Relaxed structures from a DFT study of TaCl5 adsorbed on hydroxylated wurtzite ZnO(10-10), with 3.0 terminal OH, 3.0 bridging OH and 3.0 H2O per nm²

They can include metastable forms and reference structures, such as a clean host or a free molecule. Learned potentials proposed many of the starting structures, and made any amorphous part.

A slab (Cl5H32O80TaZn64), relaxed in r2SCAN+rVV10 with the first 88 atoms held:
182
Lattice="12.9027 0 0 0 10.3924 0 0 0 35" pbc="T T F"
H 1.854 4.167 5.003
H 8.318 4.17 5.008
H 1.847 9.373 5
H 8.319 9.37 5.009
H 6.069 4.037 5.57
H 12.515 4.037 5.569
H 6.075 9.238 5.571
H 12.517 9.236 5.568
O 1.286 4.003 5.761
O 5.088 4.026 5.765
O 7.744 4.007 5.762
O 11.533 4.026 5.764
O 1.282 9.206 5.76
O 5.092 9.226 5.764
O 7.747 9.205 5.763
O 11.533 9.224 5.76
H 4.942 3.122 6.176
H 11.389 3.121 6.174
H 4.946 8.321 6.171
H 11.388 8.32 6.169
H 1.544 2.453 6.562
H 7.999 2.456 6.565
H 1.546 7.647 6.561
H 8.002 7.651 6.565
O 4.84 1.925 7.349
O 11.291 1.925 7.347
Zn 1.596 5.087 7.326
Zn 8.048 5.091 7.327
O 4.841 7.121 7.347
O 11.292 7.121 7.347
Zn 1.595 10.286 7.326
Zn 8.048 10.287 7.33
Zn 4.858 0.016 7.388
Zn 11.307 0.016 7.384
O 1.598 1.899 7.387
O 8.049 1.902 7.389
Zn 4.857 5.213 7.388
Zn 11.308 5.212 7.388
O 1.599 7.095 7.386
O 8.051 7.097 7.39
Zn 3.285 2.573 8.286
Zn 6.37 2.577 8.334
Zn 9.738 2.574 8.288
Zn 12.822 2.575 8.333
O 3.223 4.545 8.29
O 9.675 4.546 8.292
Zn 3.287 7.769 8.285
Zn 6.372 7.772 8.333
Zn 9.739 7.77 8.288
Zn 12.823 7.772 8.332
O 3.223 9.742 8.289
O 9.676 9.742 8.292
O 0.008 4.541 8.365
O 6.46 4.542 8.366
O 0.007 9.737 8.365
O 6.46 9.737 8.367
O 3.217 1.942 10.145
O 9.669 1.943 10.146
O 3.217 7.139 10.144
O 9.669 7.139 10.147
O 0 1.941 10.18
O 6.451 1.942 10.181
Zn 0.002 5.164 10.217
Zn 3.221 5.161 10.169
Zn 6.453 5.164 10.218
Zn 9.673 5.161 10.171
O 0 7.138 10.18
O 6.451 7.138 10.181
Zn 0.001 10.359 10.217
Zn 3.221 10.357 10.169
Zn 6.452 10.36 10.218
Zn 9.673 10.357 10.171
Zn 1.617 2.58 11.08
Zn 4.825 2.575 11.082
Zn 8.068 2.58 11.08
Zn 11.278 2.576 11.082
O 1.624 4.546 11.136
O 4.824 4.545 11.131
O 8.075 4.546 11.136
O 11.277 4.545 11.132
Zn 1.617 7.777 11.079
Zn 4.826 7.771 11.081
Zn 8.068 7.777 11.08
Zn 11.279 7.772 11.082
O 1.623 9.742 11.136
O 4.824 9.74 11.131
O 8.075 9.743 11.136
O 11.276 9.74 11.132
O 1.604 7.152 12.944
O 1.602 1.965 12.95
O 4.839 1.956 12.954
O 8.05 1.963 12.953
O 11.294 1.961 12.954
Zn 1.599 5.185 12.993
Zn 4.827 5.178 12.984
Zn 8.058 5.19 12.99
Zn 11.295 5.192 12.978
O 4.845 7.151 12.955
O 8.061 7.16 12.965
O 11.29 7.162 12.961
Zn 1.616 10.389 12.986
Zn 4.839 10.377 12.985
Zn 8.06 10.383 12.992
Zn 11.292 10.379 12.984
Zn 0.002 2.578 13.905
Zn 3.221 2.577 13.89
Zn 6.443 2.576 13.917
Zn 9.668 2.596 13.863
O 3.209 4.549 13.9
O 6.449 4.554 13.91
O 9.682 4.573 13.915
O 12.889 4.556 13.943
Zn 0.009 7.783 13.898
Zn 3.22 7.776 13.88
Zn 6.445 7.769 13.918
Zn 9.674 7.776 13.897
O 3.221 9.748 13.9
O 6.454 9.743 13.917
O 9.676 9.744 13.903
O 0.006 9.76 13.922
Zn 9.759 0.02 15.74
O 3.208 1.945 15.73
O 9.682 1.982 15.709
O 3.214 7.147 15.719
Zn 12.862 0.013 15.777
O 6.433 1.946 15.783
O 0.009 1.987 15.787
Zn 3.282 5.184 15.752
Zn 6.342 5.171 15.772
Zn 9.759 5.193 15.757
Zn 12.833 5.178 15.797
O -0.001 7.145 15.757
O 6.464 7.142 15.803
O 9.691 7.155 15.784
Zn 3.3 10.374 15.754
Zn 6.37 10.37 15.78
O 8.064 4.476 16.588
O 8.08 9.725 16.645
Zn 4.816 2.614 16.733
Zn 11.285 2.604 16.693
O 1.598 4.508 16.702
O 4.81 4.517 16.708
Zn 8.074 7.731 16.721
Zn 4.817 7.801 16.734
Zn 11.305 7.891 16.665
O 1.615 9.695 16.69
O 4.832 9.707 16.718
O 11.299 9.782 16.716
Zn 8.062 2.448 16.752
Zn 1.637 2.508 16.784
O 11.266 4.553 16.831
Zn 1.619 7.69 16.756
H 8.031 4.746 17.521
H 1.67 5.089 17.515
H 1.664 10.251 17.516
H 8.133 10.259 17.491
H 4.727 0.507 17.923
H 11.208 0.574 17.952
H 4.742 5.737 17.998
H 11.626 5.885 18.001
H 10.365 4.505 18.16
O 1.908 1.387 18.319
O 4.572 1.411 18.321
O 8.42 1.351 18.284
O 11.048 1.48 18.338
O 1.924 6.58 18.297
O 4.553 6.648 18.342
O 11.702 6.81 18.336
H 3.594 1.417 18.524
H 10.057 1.475 18.517
H 3.567 6.636 18.522
O 9.732 4.469 18.942
Cl 8.189 7.178 18.929
H 1.317 6.724 19.029
H 1.356 1.551 19.088
H 7.889 1.564 19.059
H 11.197 6.84 19.172
Cl 6.764 4.084 19.438
Ta 8.736 4.987 20.421
Cl 10.565 6.294 21.186
Cl 9.169 3.172 21.712
Cl 7.396 6.117 21.952

A slab (H32O80Zn64), relaxed in r2SCAN+rVV10 with the first 88 atoms held:
176
Lattice="12.9027 0 0 0 10.3924 0 0 0 31" pbc="T T F"
H 1.854 4.167 5.003
H 8.318 4.17 5.008
H 1.847 9.373 5
H 8.319 9.37 5.009
H 6.069 4.037 5.57
H 12.515 4.037 5.569
H 6.075 9.238 5.571
H 12.517 9.236 5.568
O 1.286 4.003 5.761
O 5.088 4.026 5.765
O 7.744 4.007 5.762
O 11.533 4.026 5.764
O 1.282 9.206 5.76
O 5.092 9.226 5.764
O 7.747 9.205 5.763
O 11.533 9.224 5.76
H 4.942 3.122 6.176
H 11.389 3.121 6.174
H 4.946 8.321 6.171
H 11.388 8.32 6.169
H 1.544 2.453 6.562
H 7.999 2.456 6.565
H 1.546 7.647 6.561
H 8.002 7.651 6.565
O 4.84 1.925 7.349
O 11.291 1.925 7.347
Zn 1.596 5.087 7.326
Zn 8.048 5.091 7.327
O 4.841 7.121 7.347
O 11.292 7.121 7.347
Zn 1.595 10.286 7.326
Zn 8.048 10.287 7.33
Zn 4.858 0.016 7.388
Zn 11.307 0.016 7.384
O 1.598 1.899 7.387
O 8.049 1.902 7.389
Zn 4.857 5.213 7.388
Zn 11.308 5.212 7.388
O 1.599 7.095 7.386
O 8.051 7.097 7.39
Zn 3.285 2.573 8.286
Zn 6.37 2.577 8.334
Zn 9.738 2.574 8.288
Zn 12.822 2.575 8.333
O 3.223 4.545 8.29
O 9.675 4.546 8.292
Zn 3.287 7.769 8.285
Zn 6.372 7.772 8.333
Zn 9.739 7.77 8.288
Zn 12.823 7.772 8.332
O 3.223 9.742 8.289
O 9.676 9.742 8.292
O 0.008 4.541 8.365
O 6.46 4.542 8.366
O 0.007 9.737 8.365
O 6.46 9.737 8.367
O 3.217 1.942 10.145
O 9.669 1.943 10.146
O 3.217 7.139 10.144
O 9.669 7.139 10.147
O 0 1.941 10.18
O 6.451 1.942 10.181
Zn 0.002 5.164 10.217
Zn 3.221 5.161 10.169
Zn 6.453 5.164 10.218
Zn 9.673 5.161 10.171
O 0 7.138 10.18
O 6.451 7.138 10.181
Zn 0.001 10.359 10.217
Zn 3.221 10.357 10.169
Zn 6.452 10.36 10.218
Zn 9.673 10.357 10.171
Zn 1.617 2.58 11.08
Zn 4.825 2.575 11.082
Zn 8.068 2.58 11.08
Zn 11.278 2.576 11.082
O 1.624 4.546 11.136
O 4.824 4.545 11.131
O 8.075 4.546 11.136
O 11.277 4.545 11.132
Zn 1.617 7.777 11.079
Zn 4.826 7.771 11.081
Zn 8.068 7.777 11.08
Zn 11.279 7.772 11.082
O 1.623 9.742 11.136
O 4.824 9.74 11.131
O 8.075 9.743 11.136
O 11.276 9.74 11.132
O 1.619 7.143 12.944
O 11.274 7.149 12.95
O 1.597 1.962 12.951
O 4.832 1.959 12.955
O 8.063 1.966 12.953
O 11.29 1.96 12.956
Zn 1.592 5.171 13.002
Zn 4.823 5.198 12.974
Zn 8.076 5.196 12.979
Zn 11.299 5.176 12.998
O 4.833 7.167 12.963
O 8.067 7.164 12.961
Zn 1.609 10.386 12.991
Zn 4.822 10.38 12.981
Zn 8.08 10.389 12.986
Zn 11.293 10.381 12.985
Zn 3.203 2.602 13.872
Zn 6.45 2.566 13.883
Zn 9.682 2.599 13.883
Zn 12.9 2.582 13.934
O 6.447 4.546 13.895
O 3.238 4.575 13.923
O 9.662 4.574 13.934
O 12.893 4.551 13.935
Zn 0.001 7.764 13.882
Zn 3.203 7.757 13.914
Zn 6.453 7.81 13.865
Zn 9.685 7.766 13.919
O 0.002 9.745 13.906
O 3.221 9.729 13.905
O 9.675 9.739 13.913
O 6.456 9.78 13.916
Zn 9.776 0.004 15.749
O 3.213 1.948 15.704
O 9.664 1.967 15.729
Zn 6.452 5.234 15.685
O 0.006 7.146 15.713
O 6.453 7.174 15.737
Zn 3.275 10.378 15.745
Zn 6.393 0.008 15.771
O 12.888 1.925 15.786
O 6.452 1.994 15.782
Zn 3.079 5.189 15.783
Zn 9.792 5.192 15.789
O 3.218 7.154 15.801
O 9.67 7.16 15.804
Zn 12.841 10.36 15.774
Zn 0.01 5.156 15.865
Zn 4.827 7.865 16.632
Zn 4.797 2.519 16.662
Zn 11.294 2.633 16.705
O 1.605 4.484 16.72
O 4.849 4.52 16.688
O 8.039 4.53 16.698
Zn 8.069 7.742 16.74
Zn 11.331 7.813 16.714
O 1.624 9.698 16.674
O 8.073 9.738 16.688
O 11.287 9.726 16.732
O 4.843 9.769 16.728
Zn 8.089 2.509 16.754
Zn 1.602 2.582 16.762
O 11.287 4.535 16.762
Zn 1.577 7.689 16.811
H 4.846 4.977 17.547
H 8.007 5.056 17.529
H 1.667 10.268 17.49
H 8.115 10.298 17.512
H 11.189 0.522 17.899
H 4.719 0.559 17.959
H 11.453 5.797 18.006
O 1.954 1.4 18.276
O 8.35 1.431 18.326
O 11.045 1.426 18.317
O 4.544 1.464 18.348
H 1.476 5.946 18.329
O 7.667 6.714 18.348
O 11.589 6.711 18.365
O 5.178 6.788 18.363
H 10.073 1.442 18.522
H 3.535 1.461 18.484
H 6.222 6.788 18.518
H 12.612 6.773 18.534
O 1.256 6.876 18.496
H 1.406 1.552 19.051
H 7.768 1.593 19.073
H 8.215 6.891 19.118
H 4.721 7.074 19.161
